* gaseous FeH, name: iron monohydride: G0W0@ωB97X-D3(BJ)//ωB97X-D3(BJ) (remark: not checked against measurements) binding energy of occupied level 7 (counted from the highest, with levels of like energy grouped) 11.0 eV, binding energy of occupied level 8 (counted from the highest, with levels of like energy grouped) 11.6 eV
* gaseous ScCl2(OiPr), name: dichloro(isopropoxo)scandium: G0W0@ωB97X-D3(BJ)//ωB97X-D3(BJ) (remark: not checked against measurements) binding energy of occupied level 7 (counted from the highest, with levels of like energy grouped) 12.6 eV, binding energy of occupied level 8 (counted from the highest, with levels of like energy grouped) 13.4 eV, binding energy of occupied level 9 (counted from the highest, with levels of like energy grouped) 14.0 eV, binding energy of occupied level 10 (counted from the highest, with levels of like energy grouped) 14.3 eV, binding energy of occupied level 11 (counted from the highest, with levels of like energy grouped) 15.3 eV, binding energy of occupied level 12 (counted from the highest, with levels of like energy grouped) 15.9 eV
* gaseous CCl, name: chloromethylidyne radical: G0W0@ωB97X-D3(BJ)//ωB97X-D3(BJ) (remark: not checked against measurements) binding energy of occupied level 7 (counted from the highest, with levels of like energy grouped) 19.3 eV, binding energy of occupied level 8 (counted from the highest, with levels of like energy grouped) 20.1 eV, binding energy of occupied level 9 (counted from the highest, with levels of like energy grouped) 28.3 eV
* gaseous Pt(acac)2, name: bis(acetylacetonato)platinum: G0W0@ωB97X-D3(BJ)//ωB97X-D3(BJ) (remark: not checked against measurements) binding energy of occupied level 7 (counted from the highest, with levels of like energy grouped) 10.0 eV, binding energy of occupied level 8 (counted from the highest, with levels of like energy grouped) 10.8 eV, binding energy of occupied level 9 (counted from the highest, with levels of like energy grouped) 11.2 eV, binding energy of occupied level 10 (counted from the highest, with levels of like energy grouped) 12.3 eV, binding energy of occupied level 11 (counted from the highest, with levels of like energy grouped) 13.0 eV, binding energy of occupied level 12 (counted from the highest, with levels of like energy grouped) 13.2 eV
* gaseous TaF4(OSiMe3), name: tetrafluoro(trimethylsiloxo)tantalum: G0W0@ωB97X-D3(BJ)//ωB97X-D3(BJ) (remark: not checked against measurements) binding energy of occupied level 7 (counted from the highest, with levels of like energy grouped) 14.7 eV, binding energy of occupied level 8 (counted from the highest, with levels of like energy grouped) 14.7 eV, binding energy of occupied level 9 (counted from the highest, with levels of like energy grouped) 14.9 eV, binding energy of occupied level 10 (counted from the highest, with levels of like energy grouped) 15.1 eV, binding energy of occupied level 11 (counted from the highest, with levels of like energy grouped) 15.3 eV, binding energy of occupied level 12 (counted from the highest, with levels of like energy grouped) 15.3 eV
* gaseous BFCl, name: chlorofluoroboron: G0W0@ωB97X-D3(BJ)//ωB97X-D3(BJ) (remark: not checked against measurements) binding energy of occupied level 7 (counted from the highest, with levels of like energy grouped) 17.5 eV, binding energy of occupied level 8 (counted from the highest, with levels of like energy grouped) 17.5 eV, binding energy of occupied level 9 (counted from the highest, with levels of like energy grouped) 17.9 eV, binding energy of occupied level 10 (counted from the highest, with levels of like energy grouped) 20.2 eV, binding energy of occupied level 11 (counted from the highest, with levels of like energy grouped) 26.5 eV, binding energy of occupied level 12 (counted from the highest, with levels of like energy grouped) 39.0 eV
* gaseous GaMe(OSiH3), name: methyl(siloxo)gallium: G0W0@ωB97X-D3(BJ)//ωB97X-D3(BJ) (remark: not checked against measurements) binding energy of occupied level 7 (counted from the highest, with levels of like energy grouped) 14.5 eV, binding energy of occupied level 8 (counted from the highest, with levels of like energy grouped) 15.0 eV, binding energy of occupied level 9 (counted from the highest, with levels of like energy grouped) 17.8 eV, binding energy of occupied level 10 (counted from the highest, with levels of like energy grouped) 22.5 eV, binding energy of occupied level 11 (counted from the highest, with levels of like energy grouped) 26.3 eV, binding energy of occupied level 12 (counted from the highest, with levels of like energy grouped) 29.6 eV
* gaseous MoCl5(OSiMe3), name: pentachloro(trimethylsiloxo)molybdenum: G0W0@ωB97X-D3(BJ)//ωB97X-D3(BJ) (remark: not checked against measurements) binding energy of occupied level 7 (counted from the highest, with levels of like energy grouped) 12.1 eV, binding energy of occupied level 8 (counted from the highest, with levels of like energy grouped) 12.9 eV, binding energy of occupied level 9 (counted from the highest, with levels of like energy grouped) 13.9 eV, binding energy of occupied level 10 (counted from the highest, with levels of like energy grouped) 14.3 eV, binding energy of occupied level 11 (counted from the highest, with levels of like energy grouped) 14.5 eV, binding energy of occupied level 12 (counted from the highest, with levels of like energy grouped) 14.5 eV